Simulation summary

- a-In–Ga–Zn–O with cation ratio In:Ga:Zn = 5:1:3, Zn atom (bonded to 5 O; to 6 O without the defect; 3.60 Å from the defect) at an O vacancy (charge +2; the missing O was bonded to 4 In; nearest metals In at 2.2 Å, In at 2.4 Å, In at 2.4 Å, In at 2.4 Å and Zn at 3.6 Å): r2SCAN (remark: not checked against measurements; a learned potential made the glass; without the cell's charged background, about 0.2 eV higher per unit of positive charge; with the core hole its sign may differ) initial-state Zn 1s binding-energy shift (relative to its element's mean in the defect-free film) -0.29 eV, initial-state Zn 1s binding-energy shift (relative to the same atom without the defect) 0.12 eV
- low-density amorphous InGaZnO4 (4.75 g/cm³), Zn atom (bonded to 4 O; 3.78 Å from the defect) at an O vacancy (charge 0; the missing O was bonded to 3 In and 1 Ga; nearest metals In at 2.0 Å, Ga at 2.0 Å, In at 2.2 Å, In at 2.5 Å and Zn at 3.5 Å): r2SCAN (remark: not checked against measurements; a learned potential made the glass; with the core hole its sign may differ) initial-state Zn 1s binding-energy shift (relative to its element's mean in the defect-free film) -0.11 eV, initial-state Zn 1s binding-energy shift (relative to the same atom without the defect) -0.07 eV
- a-In–Ga–Zn–O with cation ratio In:Ga:Zn = 1:1:2, Zn atom (bonded to 3 O and 1 H; to 4 O without the defect; 1.82 Å from the defect) at an O vacancy holding one H (charge -1; as H on metal; the missing O was bonded to 1 In, 1 Ga and 2 Zn; nearest metals Zn at 2.0 Å, Ga at 2.0 Å, In at 2.1 Å, Zn at 2.3 Å and Zn at 3.4 Å): r2SCAN (remark: not checked against measurements; a learned potential made the glass; it may ionize in a larger cell; metals trap two of the electrons, and in HSE06 such forms are almost never as stable as charge +1; without the cell's charged background, about 0.2 eV higher per unit of positive charge; with the core hole its sign may differ) initial-state Zn 1s binding-energy shift (relative to its element's mean in the defect-free film) 0.51 eV, initial-state Zn 1s binding-energy shift (relative to the same atom without the defect) 0.52 eV
- amorphous gallium-zinc oxide (1:2 Ga:Zn), Zn atom (bonded to 4 O; 3.74 Å from the defect) at an O vacancy (charge +2; the missing O was bonded to 2 Ga and 2 Zn; nearest metals Zn at 1.6 Å, Zn at 2.1 Å, Ga at 2.4 Å, Ga at 2.9 Å and Zn at 3.1 Å): r2SCAN (remark: not checked against measurements; a learned potential made the glass; includes a lasting rearrangement of the glass; without the cell's charged background, about 0.2 eV higher per unit of positive charge; with the core hole its sign may differ) initial-state Zn 1s binding-energy shift (relative to its element's mean in the defect-free film) -0.10 eV, initial-state Zn 1s binding-energy shift (relative to the same atom without the defect) -0.07 eV
- amorphous gallium-zinc oxide (1:5 Ga:Zn), Zn atom (bonded to 3 O and 1 H; to 4 O without the defect; 1.68 Å from the defect) at an O vacancy holding one H (charge +1; as H on metal; the missing O was bonded to 4 Zn; nearest metals Zn at 1.7 Å, Zn at 2.1 Å, Zn at 2.8 Å, Zn at 3.2 Å and Zn at 3.6 Å): r2SCAN (remark: not checked against measurements; a learned potential made the glass; includes a lasting rearrangement of the glass; without the cell's charged background, about 0.2 eV higher per unit of positive charge; with the core hole its sign may differ) initial-state Zn 1s binding-energy shift (relative to its element's mean in the defect-free film) 0.61 eV, initial-state Zn 1s binding-energy shift (relative to the same atom without the defect) 0.56 eV
- amorphous indium-zinc oxide (5:1 In:Zn), Zn atom (bonded to 4 O; 3.28 Å from the defect) at an O vacancy (charge 0; the missing O was bonded to 4 In; nearest metals In at 2.1 Å, In at 2.2 Å, In at 2.6 Å, In at 2.7 Å and Zn at 3.3 Å): r2SCAN (remark: not checked against measurements; a learned potential made the glass; the structure isn't a minimum in HSE06; with the core hole its sign may differ) initial-state Zn 1s binding-energy shift (relative to its element's mean in the defect-free film) 0.08 eV, initial-state Zn 1s binding-energy shift (relative to the same atom without the defect) -0.18 eV
- amorphous indium-zinc oxide (1:5 In:Zn), Zn atom (neighbours O at 1.98, 1.99 and 2.00 Å; H at 1.71 Å; nearest metal Zn at 3.00 Å; 1.71 Å from the defect) at an O vacancy holding one H (charge -1; as H on metal; the missing O was bonded to 4 Zn; nearest metals Zn at 1.8 Å, Zn at 1.9 Å, Zn at 2.4 Å, Zn at 2.6 Å and Zn at 3.2 Å): r2SCAN (remark: not checked against measurements; a learned potential made the glass; it may ionize in a larger cell; metals trap two of the electrons, and in HSE06 such forms are almost never as stable as charge +1; without the cell's charged background, about 0.2 eV higher per unit of positive charge; with the core hole its sign may differ) initial-state Zn 1s binding-energy shift (relative to its element's mean in the defect-free film) 0.82 eV, initial-state Zn 1s binding-energy shift (relative to the same atom without the defect) 0.82 eV
- a-In–Ga–Zn–O with cation ratio In:Ga:Zn = 4:2:3, Zn atom (neighbours O at 1.85, 1.90 and 2.04 Å; nearest metal Ga at 3.15 Å; 1.81 Å from the defect) at an O vacancy (charge +2; the missing O was bonded to 2 In, 1 Ga and 1 Zn; nearest metals Zn at 1.8 Å, Ga at 2.5 Å, In at 2.6 Å, In at 2.7 Å and Zn at 3.5 Å): r2SCAN (remark: not checked against measurements; a learned potential made the glass; the structure isn't a minimum in HSE06; without the cell's charged background, about 0.2 eV higher per unit of positive charge; with the core hole its sign may differ) initial-state Zn 1s binding-energy shift (relative to its element's mean in the defect-free film) 0.82 eV, initial-state Zn 1s binding-energy shift (relative to the same atom without the defect) 1.06 eV
- amorphous In-Zn oxide (In:Zn = 1:3), Zn atom (bonded to 4 O; 3.27 Å from the defect) at interstitial H (charge +1; as a hydroxyl; nearest metals Zn at 2.3 Å, In at 2.5 Å, Zn at 2.7 Å, Zn at 2.7 Å and Zn at 2.8 Å): r2SCAN (remark: not checked against measurements; a learned potential made the glass; includes a lasting rearrangement of the glass; without the cell's charged background, about 0.2 eV higher per unit of positive charge; with the core hole its sign may differ) initial-state Zn 1s binding-energy shift (relative to its element's mean in the defect-free film) -0.11 eV, initial-state Zn 1s binding-energy shift (relative to the same atom without the defect) 0.00 eV
- amorphous gallium-zinc oxide (5:1 Ga:Zn), Zn atom (bonded to 5 O; to 4 O without the defect; 3.13 Å from the defect) at interstitial H (charge -1; as H on metal; nearest metals Zn at 1.7 Å, Ga at 1.7 Å, Zn at 3.1 Å, Ga at 3.2 Å and Zn at 3.2 Å): r2SCAN (remark: not checked against measurements; a learned potential made the glass; usually not the lowest form at this charge; includes a lasting rearrangement of the glass; without the cell's charged background, about 0.2 eV higher per unit of positive charge; with the core hole its sign may differ) initial-state Zn 1s binding-energy shift (relative to its element's mean in the defect-free film) -0.45 eV, initial-state Zn 1s binding-energy shift (relative to the same atom without the defect) -0.56 eV
- a-In–Ga–Zn–O with cation ratio In:Ga:Zn = 2:1:3, Zn atom (bonded to 4 O; 3.56 Å from the defect) at an O vacancy holding one H (charge +1; as H on metal; the missing O was bonded to 1 In and 2 Zn; nearest metals Zn at 2.0 Å, Zn at 2.2 Å, In at 2.5 Å, Zn at 3.0 Å and In at 3.1 Å): r2SCAN (remark: not checked against measurements; a learned potential made the glass; without the cell's charged background, about 0.2 eV higher per unit of positive charge; with the core hole its sign may differ) initial-state Zn 1s binding-energy shift (relative to its element's mean in the defect-free film) 0.07 eV, initial-state Zn 1s binding-energy shift (relative to the same atom without the defect) -0.05 eV
- a-In–Ga–Zn–O with cation ratio In:Ga:Zn = 1:3:2, Zn atom (bonded to 4 O; to 5 O without the defect; 2.32 Å from the defect) at an O vacancy holding one H (charge -1; as H on metal; the missing O was bonded to 1 In, 1 Ga and 2 Zn; nearest metals Zn at 1.4 Å, Ga at 1.6 Å, Zn at 2.3 Å, In at 2.4 Å and Ga at 3.4 Å): r2SCAN (remark: not checked against measurements; a learned potential made the glass; it may ionize in a larger cell; metals trap two of the electrons, and in HSE06 such forms are almost never as stable as charge +1; without the cell's charged background, about 0.2 eV higher per unit of positive charge; with the core hole its sign may differ) initial-state Zn 1s binding-energy shift (relative to its element's mean in the defect-free film) 0.39 eV, initial-state Zn 1s binding-energy shift (relative to the same atom without the defect) 0.47 eV
- a-In–Ga–Zn–O with cation ratio In:Ga:Zn = 1:1:4, Zn atom (bonded to 4 O; 3.29 Å from the defect) at interstitial H (charge +1; as a hydroxyl; nearest metals Ga at 2.5 Å, Zn at 2.5 Å, Zn at 2.6 Å, Zn at 2.7 Å and In at 2.8 Å): r2SCAN (remark: not checked against measurements; a learned potential made the glass; without the cell's charged background, about 0.2 eV higher per unit of positive charge; with the core hole its sign may differ) initial-state Zn 1s binding-energy shift (relative to its element's mean in the defect-free film) -0.22 eV, initial-state Zn 1s binding-energy shift (relative to the same atom without the defect) 0.01 eV
- a-In–Ga–Zn–O with cation ratio In:Ga:Zn = 2:1:2, Zn atom (bonded to 3 O; 3.60 Å from the defect) at interstitial H (charge -1; as a hydroxyl; nearest metals In at 2.6 Å, Zn at 2.7 Å, In at 2.7 Å, In at 2.7 Å and In at 2.8 Å): r2SCAN (remark: not checked against measurements; a learned potential made the glass; it may ionize in a larger cell; metals trap two of the electrons, and in HSE06 such forms are almost never as stable as charge +1; includes a lasting rearrangement of the glass; without the cell's charged background, about 0.2 eV higher per unit of positive charge; with the core hole its sign may differ) initial-state Zn 1s binding-energy shift (relative to its element's mean in the defect-free film) 0.28 eV, initial-state Zn 1s binding-energy shift (relative to the same atom without the defect) 0.03 eV
- amorphous In-Zn oxide (In:Zn = 1:1), Zn atom (neighbours O at 1.90, 1.93, 1.94 and 2.05 Å; nearest metal Zn at 2.81 Å; 3.14 Å from the defect) at interstitial H (charge +1; as a hydroxyl; nearest metals Zn at 2.3 Å, Zn at 2.5 Å, In at 2.7 Å, Zn at 2.7 Å and In at 2.9 Å): r2SCAN (remark: not checked against measurements; a learned potential made the glass; includes a lasting rearrangement of the glass; without the cell's charged background, about 0.2 eV higher per unit of positive charge; with the core hole its sign may differ) initial-state Zn 1s binding-energy shift (relative to its element's mean in the defect-free film) 0.20 eV, initial-state Zn 1s binding-energy shift (relative to the same atom without the defect) -0.23 eV
- amorphous In-Zn oxide (In:Zn = 1:2), Zn atom (bonded to 4 O; 3.51 Å from the defect) at an O vacancy (charge 0; the missing O was bonded to 2 In and 2 Zn; nearest metals Zn at 1.7 Å, In at 1.8 Å, In at 2.1 Å, Zn at 2.9 Å and Zn at 3.5 Å): r2SCAN (remark: not checked against measurements; a learned potential made the glass; it may ionize in a larger cell; with the core hole its sign may differ) initial-state Zn 1s binding-energy shift (relative to its element's mean in the defect-free film) -0.15 eV, initial-state Zn 1s binding-energy shift (relative to the same atom without the defect) -0.12 eV
- a-In–Ga–Zn–O with cation ratio In:Ga:Zn = 3:1:2, Zn atom (bonded to 4 O; 3.23 Å from the defect) at an O vacancy holding one H (charge -1; as H on metal; the missing O was bonded to 3 In and 1 Zn; nearest metals Zn at 1.7 Å, In at 2.1 Å, In at 2.4 Å, In at 2.5 Å and In at 3.5 Å): r2SCAN (remark: not checked against measurements; a learned potential made the glass; it may ionize in a larger cell; metals trap two of the electrons, and in HSE06 such forms are almost never as stable as charge +1; without the cell's charged background, about 0.2 eV higher per unit of positive charge; with the core hole its sign may differ) initial-state Zn 1s binding-energy shift (relative to its element's mean in the defect-free film) -0.01 eV, initial-state Zn 1s binding-energy shift (relative to the same atom without the defect) -0.01 eV
- a-In–Ga–Zn–O with cation ratio In:Ga:Zn = 1:3:6, Zn atom (bonded to 4 O; to 5 O without the defect; 2.88 Å from the defect) at an O vacancy holding one H (charge +1; as H on metal; the missing O was bonded to 1 Ga and 3 Zn; nearest metals Zn at 1.7 Å, Zn at 1.9 Å, Zn at 2.2 Å, Ga at 2.9 Å and Zn at 2.9 Å): r2SCAN (remark: not checked against measurements; a learned potential made the glass; without the cell's charged background, about 0.2 eV higher per unit of positive charge; with the core hole its sign may differ) initial-state Zn 1s binding-energy shift (relative to its element's mean in the defect-free film) 0.24 eV, initial-state Zn 1s binding-energy shift (relative to the same atom without the defect) 0.22 eV